At the PBEsol level, the (11$\bar{2}$0) surface plane of rhombohedral Fe$_4$PtNi$_3$ (R3m, rhombohedral) (thickness t = 6.4 Å) shows a N(E) within ~0.2 eV of E$_F$ of 1.169 states/eV per atom and a spin polarization around the Fermi energy of -62.52 %.

At the PBEsol level, the (110) surface plane of monoclinic V$_9$Mo$_2$ (C2/m, monoclinic) (thickness t = 7.9 Å) shows a N(E) within ~0.2 eV of E$_F$ of 1.302 states/eV per atom.

At the EV93 level, Ag5Sn (Cmmm) shows a N(E) within ~0.2 eV of E$_F$ of 0.291 states/eV per atom.

At the PBEsol level, Hf3RhCu2 (P4/mmm) shows a N(E) within ~0.2 eV of E$_F$ of 1.056 states/eV per atom, an isotropic shear modulus μ (Hill approximation) of 37.48 GPa, a polycrystalline Young's modulus (Hill) of 104.1 GPa, a C$_{11}$ of 185.4 GPa, a C$_{12}$ of 157.6 GPa and a C$_{13}$ of 133.1 GPa.